Computed values

At the r2SCAN + spin-orbit coupling level, CoRhTi2 [No. 123] shows a MAE per unit volume of -0.13 MJ/m³ and a magnetocrystalline anisotropy (MCA) of -0.044 meV per magnetic atom. According to r2SCAN + spin-orbit coupling, FePtSe4 [C2/m] has a MAE per unit volume of 0.77 MJ/m³ and a magnetocrystalline anisotropy (MCA) of 0.58 meV per magnetic atom. At the r2SCAN + spin-orbit coupling level, MoO6PaZr [No. 163] shows a MAE per unit volume of 0.74 MJ/m³ and a magnetocrystalline anisotropy (MCA) of 0.55 meV per magnetic atom. At the r2SCAN + spin-orbit coupling level, GdSSeTl [No. 160] shows a MAE per unit volume of 0.087 MJ/m³ and a magnetocrystalline anisotropy (MCA) of 0.060 meV per magnetic atom. At the r2SCAN + spin-orbit coupling level, FeMnSi2 [No. 123] shows a MAE per unit volume of -0.051 MJ/m³ and a magnetocrystalline anisotropy (MCA) of -0.013 meV per magnetic atom. According to r2SCAN + spin-orbit coupling, Mn5MoV6 [No. 71] has a MAE per unit volume of 0.023 MJ/m³ and a magnetocrystalline anisotropy (MCA) of 0.0021 meV per magnetic atom. At the r2SCAN + spin-orbit coupling level, PtCrHfO6 [P42nm] shows a MAE per unit volume of 0.31 MJ/m³, a magnetocrystalline anisotropy (MCA) of 0.19 meV per magnetic atom, a μ₀H_a of 3.3 T, a κ (magnetic hardness) of 2.66 and a theoretical maximum energy product of 11 kJ/m³. According to r2SCAN + spin-orbit coupling, CoNb2Rh [No. 123] has a MAE per unit volume of 0.19 MJ/m³ and a magnetocrystalline anisotropy (MCA) of 0.073 meV per magnetic atom. According to r2SCAN + spin-orbit coupling, Fe3Pt [R-3m] has a MAE per unit volume of 1.11 MJ/m³, a magnetocrystalline anisotropy (MCA) of 0.12 meV per magnetic atom, a μ₀H_a of 1.4 T, a κ (magnetic hardness) of 0.58 and a theoretical maximum energy product of 829 kJ/m³. According to r2SCAN + spin-orbit coupling, MgFeP [Pnma] has a MAE per unit volume of 0.30 MJ/m³ and a magnetocrystalline anisotropy (MCA) of 0.080 meV per magnetic atom. At the r2SCAN + spin-orbit coupling level, Hf2Mn9Zr [No. 166] shows a MAE per unit volume of 0.11 MJ/m³ and a magnetocrystalline anisotropy (MCA) of 0.014 meV per magnetic atom. According to r2SCAN + spin-orbit coupling, MnPt9Ta2 [No. 123] has a MAE per unit volume of 0.0015 MJ/m³ and a magnetocrystalline anisotropy (MCA) of 0.0018 meV per magnetic atom. According to r2SCAN + spin-orbit coupling, GaNiPd14 [No. 38] has a MAE per unit volume of 0.064 MJ/m³ and a magnetocrystalline anisotropy (MCA) of 0.093 meV per magnetic atom. At the r2SCAN + spin-orbit coupling level, Fe8ScZr3 [No. 160] shows a MAE per unit volume of 0.052 MJ/m³, a magnetocrystalline anisotropy (MCA) of 0.0072 meV per magnetic atom, a μ₀H_a of 0.14 T and a theoretical maximum energy product of 87 kJ/m³. According to r2SCAN + spin-orbit coupling, CaCoNi [Imma] has a MAE per unit volume of 0.40 MJ/m³, a magnetocrystalline anisotropy (MCA) of 0.12 meV per magnetic atom, a μ₀H_a of 2.3 T, a κ (magnetic hardness) of 1.62 and a theoretical maximum energy product of 38 kJ/m³. According to r2SCAN + spin-orbit coupling, TiVZn4 [No. 123] has a MAE per unit volume of 0.024 MJ/m³ and a magnetocrystalline anisotropy (MCA) of 0.0064 meV per magnetic atom. According to r2SCAN + spin-orbit coupling, Ru4VZr3 [No. 123] has a MAE per unit volume of 0.088 MJ/m³ and a magnetocrystalline anisotropy (MCA) of 0.072 meV per magnetic atom. At the r2SCAN + spin-orbit coupling level, HgMnSe2 [No. 166] shows a MAE per unit volume of 0.70 MJ/m³, a magnetocrystalline anisotropy (MCA) of 0.40 meV per magnetic atom, a μ₀H_a of 4.7 T, a κ (magnetic hardness) of 2.48 and a theoretical maximum energy product of 29 kJ/m³. At the r2SCAN + spin-orbit coupling level, Al2V5 [No. 12] shows a MAE per unit volume of 0.085 MJ/m³ and a magnetocrystalline anisotropy (MCA) of 0.013 meV per magnetic atom. At the r2SCAN + spin-orbit coupling level, Cr2MnSi6 [No. 21] shows a MAE per unit volume of 0.0052 MJ/m³ and a magnetocrystalline anisotropy (MCA) of 0.0017 meV per magnetic atom. According to r2SCAN + spin-orbit coupling, CoNi2Pd6 [No. 69] has a MAE per unit volume of 0.060 MJ/m³ and a magnetocrystalline anisotropy (MCA) of 0.015 meV per magnetic atom. According to r2SCAN + spin-orbit coupling, FeMo3 [No. 65] has a MAE per unit volume of 0.60 MJ/m³ and a magnetocrystalline anisotropy (MCA) of 0.22 meV per magnetic atom. At the r2SCAN + spin-orbit coupling level, AuGa2NiRh4 [No. 123] shows a MAE per unit volume of -1.04 MJ/m³ and a magnetocrystalline anisotropy (MCA) of -0.72 meV per magnetic atom. At the r2SCAN + spin-orbit coupling level, La2N3Ni [No. 71] shows a MAE per unit volume of 0.11 MJ/m³ and a magnetocrystalline anisotropy (MCA) of 0.063 meV per magnetic atom.